DFT results

The Mn–vacancy complex (MnGa–VN) in wurtzite GaN (space group P6$_{3}$mc) (N↑ − N↓ equivalent to 4 μB at q = +3 and 3 μB at q = +2) was studied in r2SCAN meta-GGA (remark: the spin is unsure; one charge would lose its carrier to a band; such values missed their lab check), where its 1D effective phonon energy ħΩ, charge +3, +3/+2 CCD equals 18 meV, its Franck–Condon shift d$_{FC}$ in charge state +2, from the geometry of charge state +3 equals 0.72 eV, its Huang–Rhys factor in charge state +2, starting from the geometry of charge state +3 equals 31, its 1D effective phonon energy ħΩ, charge +2, +3/+2 CCD equals 19 meV and its emission FWHM at 0 K for electron capture in charge state +3 equals 0.35 eV. the reaction MoO2(acac)2(g) + 11/3 O3(g) → Mo(s) + 10 CO(g) + 7 H2O(g) (acac: acetylacetonate) was studied in optB88-vdW//rev-vdW-DF2 (remark: this method missed its lab check, putting depositions too far uphill), where its reaction energy (electronic) equals -14.55 eV, its Gibbs reaction energy at 200 °C, all gases at 1 bar each equals -24.32 eV, its Gibbs reaction energy at 300 °C, all gases at 1 bar each equals -26.23 eV and its Gibbs reaction energy at 400 °C, all gases at 1 bar each equals -28.11 eV. A surface Si atom (bonded to Si and 4 Ti, and to 2 C and Co of the adsorbate; level with the adsorbate-free surface's top heavy atom) beside intact adsorbed dicobalt hexacarbonyl tert-butylacetylene on clean C54-TiSi$_{2}$(001) (coverage = 0.64/nm2) was studied in r²SCAN on r²SCAN+rVV10 geometries (remark: the thin slab distorts; the surface is metastable, as it has a lower form; partly dissociated, with a bond stretched by over 18%), where its Bader charge on Si in the ground state equals 0.55 e and its Bader charge of Si with the core hole (hole charge included) equals -0.33 e. Within PBE0-D4//rev-vdW-DF2, solid Mn2(C7H12N3)2(C5H5)2 (C7H12N3 has SMILES C1CN=C2[N-]CCCN2C1) (molecular solid, P-1, 1 f.u. per primitive cell) (remark: the same calculation in rev-vdW-DF2 missed its lab check on differences between like compounds; melting and decomposition are ignored; this method overstates metal-organics' vapor pressures, on average over tenfold; the crystal's bond lengths may be wrong, to judge by measurements; a very soft mode may overstate the entropy and pressure) is found to have a log10 of the vapor pressure in Pa at 25 °C of -8.6, a log10 of the vapor pressure in Pa at 200 °C of 1.7, a log10 of the vapor pressure in Pa at 250 °C of 3.3, a log10 of the vapor pressure in Pa at 300 °C of 4.7 and a subl. temp. (VP = 1 mmHg) of 486 K. Within r2SCAN meta-GGA, SiO$_{2}$ (space group P4$_{1}$2$_{1}$2) (low cristobalite, (001)[010] shear, all other stress components relaxed) (remark: past the peak, where the crystal may have given way) is found to have an energy increase ΔE relative to the unsheared crystal at 7% shear strain of 4.4 meV/atom. Within TASK on r²SCAN geometries, BP:C (F-43m, [C] = 2.7×10²¹ cm⁻³, 6.25% of the B sublattice) (periodically doped with neutral impurities, r2SCAN cell parameters from before doping, excluding SOC) (remark: not checked against measurements; the Fermi level is uncertain) is found to have an E$_{F}$ − E$_{C}$ of 0.484 eV. Within TASK, N on O's site with added H near the interface of amorphous Al2O3 on amorphous In3GaZn2O8 (6.9 Å into the amorphous In3GaZn2O8 from interface 1) (remark: one site in one model; a metastable level in HSE06; the glass itself may hold the carrier; includes a wider rearrangement of the stack; the same calculation in HSE06 missed its lab check) is found to have a (+4/+3) charge transition level above the a-In$_{3}$GaZn$_{2}$O$_{8}$ VBM of 0.71 eV. Within DFT-LDA, rutile TiO$_{2}$ with 1 Ti replaced by Zn and 2 O by F in a supercell of 16 formula units (lowest-energy config. found, stress = 0, SG C2/m, ideal rutile axes a ≤ b) (remark: the same calculation in r2SCAN+rVV10 missed its lab check; functionals disagree on whether it's polar; undoped rutile TiO2 comes out much too soft) is found to have a soft-mode wavenumber along a of 66 cm-1, a polar soft-mode frequency ω$_{SM}$ along b of 66 cm-1, a frequency of the soft mode polarized along c of 57 cm-1, a fractional soft-mode contribution to ε$_{ion}$ along a of 0.27, a fraction of the b-axis ionic permittivity due to the soft mode of 0.27 and a fraction of the c-axis ionic permittivity due to the soft mode of 0.54. A Bi-for-C substitution (BiC) in B$_{4}$C (space group Cm) (lattice site of multiplicity 2 and Wyckoff letter a, bonded to 6 B, bond lengths averaging 1.74 Å) was studied in HSE06 hybrid DFT (remark: this method missed its lab check), where its maximum stable charge state equals 1 e and its q$_{min}$ (lowest stable charge state) equals -1 e. Within r2SCAN meta-GGA, vanadium (V, which isn't a vacancy) on Si's site next to interstitial H in 4H-SiC (space group P63mc) (4H polytype, charge +2, on the Si site with 4 C at 1.88 to 1.89 Å) (remark: such values missed their lab check; the frozen core may make Si's shifts 10 to 20% too large) is found to have an initial-state E$_{B}$(defective) − E$_{B}$(pristine) for Si 2p, averaged over 3 atoms 3.1 Å from the defect center of 0.52 eV, an initial-state E$_{B}$(defective) − E$_{B}$(pristine) for Si 2p, averaged over 3 atoms 3.2 Å from the defect center of 1.20 eV and an initial-state Si 2p BE shift vs. pristine bulk (one atom, 5.1 Å from defect center) of 1.24 eV. NiCp(NO) adsorbed on Si-terminated NiSi2(111) precovered with 15.6 Ni per nm² (in-plane cell area 1.15 nm²) was studied in rev-vdW-DF2 (remark: this method missed its lab check on clean surfaces; it binds differently on the clean surface), where its adsorption energy penalty vs. the clean surface (positive = weaker binding) equals -1.04 eV. Within PBEsol ΔSCF on HSE06 geometries, an Al atom (bonded to 4 O at 1.74 to 1.81 Å; 2.2 Å from the defect's centre; 0.2 Å into the amorphous InGa3Zn2O8 from the interface) at an O vacancy (charge +2; 0.2 Å into the amorphous InGa3Zn2O8 from the interface) in a stack of non-crystalline Al$_{2}$O$_{3}$ layer over a non-crystalline InGa$_{3}$Zn$_{2}$O$_{8}$ underlayer (remark: atoms' shifts narrowly missed their lab check; one small model of the interface; includes a wider rearrangement of the stack; the frozen core made Al's shifts 12% off in test molecules) is found to have an Al 2p CLS vs. the same atom with the defect absent of 0.26 eV, an initial-state part of the defect-induced Al 2p BE shift (same atom, with vs. without the defect) of 0.22 eV and a core-hole screening contribution to the Al 2p shift with respect to the same atom in the absence of the defect of 0.04 eV. the vapor-phase ligand metathesis of SiHCl$_{3}$ with BBr$_{3}$ giving SiHBrCl$_{2}$ and BBr$_{2}$Cl was studied in PBE0-D3(BJ)//ωB97X-D3(BJ) (remark: not checked against measurements), where its reaction enthalpy ΔH$_{r}$ (298 K) equals -5.4 kJ mol⁻¹. one antimony atom on an unsupported GaS monolayer with one sulfur vacancy on the upper side was studied in r²SCAN+rVV10 (remark: this method missed its lab check; may not be converged), where its relative energy of the deepest site (zero: Sb atom in its bulk) equals -0.17 eV. Within LC-ωPBE-D3(BJ)/SMD//B3LYP-D4 with no outer waters, the aqueous conversion of [Fe(C3H2O4)(OH)(H2O)2]⁻ (trigonal bipyramidal, quintet, ligand bound by 2 carboxyl O) to [Fe(C3H2O4)(OH)(H2O)]⁻ (tetrahedral, quintet, ligand bound by 2 carboxyl O) (balanced by liquid water; ligand, in any protonation state: malonate) (remark: not checked against measurements) is found to have a standard Gibbs energy difference (products − reactants) at 25 °C of 2.9 kJ mol⁻¹. Within DD-RSH-CAM, Be on Ga's site in GaAl7N8 (space group Cm) (an ordered alloy) (remark: this method missed its lab check) is found to have a (0/+1) level relative to the valence band maximum of 0.16 eV and a (0/+1) level's depth below the conduction band minimum of 5.83 eV. Vacancy-mediated Ge diffusion in HfN (space group Fm-3m) (replacing nitrogen, with a nitrogen-site vacancy as its partner) was studied in PBEsol on r²SCAN geometries (remark: not checked against measurements), where its solute–vacancy binding enthalpy at 0 K (positive when the pair is bound) equals 0.20 eV. The band of the rock of CH3 bonded to Si (mixed with the antisymmetric Si-C stretch of CH3 bonded to Si; the 3rd highest in wavenumber of 3 such; one mode per cell) at the reacting site before the step O-H* + O-SiMe2(NMe2)* → (O)2SiMe2* + HNMe2 (earlier: SiMe2(NMe2)2 binds at O-H and loses NMe2 as HNMe2) on amorphous InGaZnO4 with 6.9 OH per nm² (1.2 nm² cell) was studied in rev-vdW-DF2 (remark: such values missed their lab check in r2SCAN+rVV10; one small patch, and a learned potential made the glass), where its harmonic vibrational wavenumber ν̃ equals 676 cm-1. Within r²SCAN+rVV10, the ligand transfer F* + SOCl2 → Cl* + SOFCl, which hands Cl to a top Ga atom (originally bonded to 5 F) on five-coordinate site of GaF$_{3}$(01-12) (surface area of 2.01 nm² per cell) is found to have an interatomic Cl-Ga distance in the activated complex (bond made by the reaction) of 2.18 Å, an interatomic S-F distance in the activated complex (bond made by the reaction) of 2.31 Å, a S-Cl separation at the saddle point (bond broken in the reaction) of 3.09 Å and a lower bound on the imaginary-mode wavenumber of the transition state of 28 cm-1. Within r²SCAN + one-dimensional multiphonon theory with HSE06 coupling, the W interstitial (W$_{i}$) in monoclinic HfO$_{2}$ (N↑ − N↓ equivalent to 0 μB at q = 0 and 1 μB at q = -1) (remark: the spin is unsure; a lower electronic state was found; from an extrapolated curve; such values missed their lab check badly, and real capture can be far faster) is found to have an electron trapping cross-section at 300 K, direct multiphonon mechanism, trap charge 0 before capture of 1.6e-18 cm². Si–O bond cleavage in Si(OSiH$_{3}$)F$_{2}$-OSiH$_{3}$ (a cluster model of SiO$_{2}$) by H$_{3}$PO$_{4}$ in aqueous solution (4 additional explicit water molecules, 1 M etchant, associative mechanism) was studied in ωB97M-V/C-PCM//B3LYP-D4 (remark: this method missed its lab check), where its ΔG(separated reactants → reactant complex) at 25 °C equals 37.9 kJ mol⁻¹, its G(TS1) − G(separated reactants) for Si–O formation at 25 °C equals 59.9 kJ mol⁻¹, its ΔG of the first intermediate (adduct) vs. separated reactants at 25 °C equals 38.0 kJ mol⁻¹, its G$_{rel}$ of intermediate 2 (adduct, 25 °C, reference: reactants at infinite separation) equals 53.8 kJ mol⁻¹, its ΔG‡ for Si-O bond cleavage via TS3 measured from the separated reactants at 25 °C equals 61.1 kJ mol⁻¹ and its ΔG of the product complex vs. separated reactants (25 °C) equals 52.8 kJ mol⁻¹. Within r²SCAN-D4/SMD//B3LYP-D4, the aqueous cleavage of the Si-Sb bond of Si(OH)3-SbH2 (a cluster model of antimony-doped silicon) by HF (3 additional explicit water molecules, 1 M etchant, associative mechanism) (remark: this method missed its lab check) is found to have a ΔG(separated reactants → reactant complex) at 25 °C of 14.9 kJ mol⁻¹, a Gibbs free energy of the first transition state (Si-F bond formation and 2 H transfers) relative to the separated reactants at 25 °C of 46.5 kJ mol⁻¹, a ΔG of the first intermediate (adduct) vs. separated reactants at 25 °C of 31.2 kJ mol⁻¹, a Gibbs energy at 25 °C of the second transition state, where the silicon–antimony bond breaks, referenced to infinitely separated reactants of 40.5 kJ mol⁻¹, a free energy of intermediate 2, with the bond cleaved and a new group on the centre, relative to the isolated reactants at 25 °C of 8.4 kJ mol⁻¹ and a TS3 free energy referenced to the free reactants (H transfer, 25 °C) of 5.2 kJ mol⁻¹. Within r²SCAN on HSE06 geometries, a substitutional Au impurity (AuGe) in diamond-cubic Ge (space group Fd-3m) (at the measured lattice, charge 0, spin 1/2, about Cs symmetry, nucleus: Ge with 3 Ge at 2.43 to 2.48 Å and 1 Au at 2.48 Å, with the most spin, mean of 2 alike) (remark: sensitive to the k-mesh) is found to have a N↑ − N↓ in the atom's Voronoi cell of 0.140 electrons. a single Zn atom adsorbed on Cu(111) (before reaction with the surface) was studied in r²SCAN+rVV10 (remark: this method missed its lab check), where its −E$_{ads}$, relative to the free atom (positive for stable adsorption) equals 1.52 eV. NH3 adsorbed on Ru(10-15) precovered with 0.6 cymene per nm² (1.69 nm² cell, cymene: p-cymene) was studied in rev-vdW-DF2 (remark: the search may have missed a lower arrangement of the layer), where its shortest adsorbate-to-substrate N–Ru bond distance equals 2.19 Å and its longest intra-adsorbate N-H bond length equals 1.03 Å. a single copper adatom at an A-type step, with its square microfacet, on Re(0001) was studied in transition-state theory on PBEsol with r²SCAN+rVV10's prefactor (remark: the same calculation in r2SCAN+rVV10 missed its lab check on barriers), where its terrace site-to-site jump frequency per path at 25 °C equals 1.7e+09 s⁻¹, its terrace site-to-site jump frequency per path at 100 °C equals 7.3e+09 s⁻¹, its terrace site-to-site jump frequency per path at 250 °C equals 3.8e+10 s⁻¹ and its terrace site-to-site jump frequency per path at 400 °C equals 9.4e+10 s⁻¹. Within GGA-PBEsol, the band of the skeletal bend at CH bonded to two C (the higher in wavenumber of 2 such; one mode per cell) at the reacting site after the step Si-H* + CoCp2 → Si-C5H5* + CoH(C5H5) on H-terminated Si(100)-(2×1) (one H per dimer atom) (in-plane cell area of 1.2 nm²) (remark: not checked against measurements; the product may have lower forms) is found to have an IR intensity per cell from the dynamic dipole normal to the surface of 0.1 km/mol. An O atom (neighbours Ga at 1.81 Å (which has 4 O), Zn at 1.93 Å (4 O), Ga at 1.93 Å (5 O); 3.43 Å from the defect) at an O vacancy (charge +2; the missing O was bonded to 2 Ga and 1 Zn; nearest metals Ga at 1.9 Å, Ga at 2.0 Å, Zn at 2.0 Å, Zn at 3.2 Å and Ga at 3.3 Å) in amorphous GaZnO_x (Ga/Zn = 2/1) (broadening = 1 eV, energy calibrated to expt. ZnO peak) was studied in r²SCAN with a full core hole (remark: such values missed their lab check; a learned potential made the glass; includes a lasting rearrangement of the glass), where its X-ray absorption onset E$_{onset}$ at the O K edge (0.25 Mb criterion) equals 532.23 eV, its O K-edge absorption centroid position in the 528–548 eV window equals 538.85 eV, its oxygen K-edge absorption peak energy (1st of 4 peaks) equals 534.1 eV, its O K-edge NEXAFS peak energy (2nd peak out of 4) equals 538.1 eV, its O K-edge absorption peak energy (3rd of 4 peaks) equals 541.6 eV and its O K-edge NEXAFS peak position (4th of 4) equals 544.5 eV. A surface Si atom (bonded to 3 N, and to F of the adsorbate; 1.7 Å below the adsorbate-free surface's top heavy atom) beside reacted CF4 (split into CF2 (on N) and 2 × F (on Si)) on clean β-Si$_{3}$N$_{4}$(0001) surface (coverage = 0.67/nm2) was studied in r²SCAN+rVV10 (remark: the surface is metastable, as it has a lower form; other products may be lower), where its length of the shortest silicon–nitrogen bond equals 1.70 Å, its length of the longest silicon–nitrogen bond equals 1.75 Å and its interatomic distance of the Si-F bond (substrate to adsorbate) equals 1.61 Å. Within RPBE//rev-vdW-DF2, the elementary step SiH$_{4}$* → SiH$_{3}$* + H* on the Si termination of tetragonal MoSi$_{2}$(112) at 6.5 nm⁻² I precoverage (in-plane cell area 1.24 nm²) (remark: the surface itself rearranges; the layer has a lower arrangement that the search missed; the reactant is unbound in this method, so this means little) is found to have a barrier height from the adsorbed reactant to the transition state of 1.63 eV. Within r²SCAN ΔSCF on r²SCAN+rVV10 geometries, a surface Al atom (bonded to 3 N, and to Cl of the adsorbate; 0.1 Å below the adsorbate-free surface's top heavy atom) beside reacted SiHCl3 (split into Cl2HSi (on Al and N) and Cl (on Al)) on bare (10-10) face of AlN (coverage = 1.08/nm2) (remark: its lab check passed, but had no case like this; other products may be lower) is found to have a binding energy offset of the aluminum 2p3/2 photoemission peak from the substrate's own peak of 0.48 eV, an initial-state component of the Al 2p3/2 binding energy shift with respect to the substrate line of 0.33 eV and a final-state contribution to the Al 2p3/2 core-level shift relative to the substrate peak of 0.15 eV. Within r²SCAN+rVV10, F/Ir(100) with 13.6 F atoms nm⁻² adsorbed on the originally clean surface (surface area of 1.18 nm² per cell) (remark: this method missed its lab check on level shifts) is found to have a φ of 8.20 eV and a change in surface work function compared with the surface before modification of 2.47 eV.